DFT results

Within r2SCAN+rVV10//rev-vdW-DF2, Ru(EtCp)2 adsorbed on Ru(10-15) precovered with 5.9 CO per nm² (lateral cell area: 1.69 nm²) (remark: the same calculation in rev-vdW-DF2 missed its lab check on clean surfaces; an adsorbate's ring lies on the surface, and has nearly left its metal) is found to have an adsorption energy ΔE_ads (exothermic negative) of -3.43 eV and a ΔE_ads relative to the clean surface (positive = weaker adsorption) of 0.21 eV.

Within r2SCAN+rVV10//rev-vdW-DF2, B-precovered Mo(110) (23.2 B per nm²) with adsorbed CH3C(CH2)CH3 (lateral cell area: 1.12 nm²) (remark: the same calculation in rev-vdW-DF2 missed its lab check on clean surfaces) is found to have an adsorption energy ΔE_ads (exothermic negative) of -1.61 eV and a ΔE_ads relative to the clean surface (positive = weaker adsorption) of 0.20 eV.

ZrCl4 on pristine WC(0001) with an outermost W layer (non-dissociative adsorption, θ = 1.14 nm⁻²) was studied in vdW-DF2 (remark: the same calculation in r2SCAN+rVV10 missed its lab check; partly dissociated, with a bond stretched by over 18%; at best metastable, as a reacted form is lower in r2SCAN+rVV10), where its adsorbate binding energy E_b (more negative = stronger binding) equals -1.38 eV.

Within rev-vdW-DF2, Co(iPr-amd)2 adsorbed on Co/Si-terminated CoSi(100) precovered with 20.5 Co per nm² (1.56 nm² cell, iPr-amd: N,N'-diisopropylacetamidinate) (remark: this method missed its lab check on clean surfaces) is found to have an adsorption energy ΔE_ads (exothermic negative) of -4.97 eV.

O2 on Cl- and NH-terminated β-Si3N4(0001) (6.0 and 6.0 per nm², respectively) (non-dissociative adsorption, θ = 0.67 nm⁻²) was studied in HSE06-D3//r2SCAN+rVV10 (remark: not checked against measurements), where its adsorbate binding energy E_b (more negative = stronger binding) equals -0.08 eV.

SiH2(NHtBu)2 adsorbed on bare GaAs(110) (non-dissociative adsorption, θ = 0.55 nm⁻²) was studied in RPBE-D3//r2SCAN+rVV10 (remark: the same calculation in r2SCAN+rVV10 missed its lab check), where its adsorbate binding energy E_b (more negative = stronger binding) equals -0.95 eV.

Ni(iPr-dad)2 adsorbed on Al/Ni-terminated NiAl(110) precovered with 7.3 CH3 per nm² (1.64 nm² cell, iPr-dad: 1,4-diisopropyl-1,4-diazabutadiene) was studied in r2SCAN+rVV10//rev-vdW-DF2 (remark: the same calculation in rev-vdW-DF2 missed its lab check on clean surfaces), where its adsorption energy ΔE_ads (exothermic negative) equals -0.79 eV and its ΔE_ads relative to the clean surface (positive = weaker adsorption) equals 0.43 eV.

Within r2SCAN+rVV10//rev-vdW-DF2, Al(CH3CH(CH2)CH3)2(iPr-amd) adsorbed on Al/Cu-terminated η2-CuAl(001) (axes b < c < a) (iPr-amd: N,N'-diisopropylacetamidinate) (remark: the same calculation in rev-vdW-DF2 missed its lab check; some starts fell apart, so it may be short-lived) is found to have an adsorption energy ΔE_ads (exothermic negative) of -1.44 eV and a formation energy taking Al(s), CH4(g), NH3(g) and H2(g) as the reference states of 10.58 eV.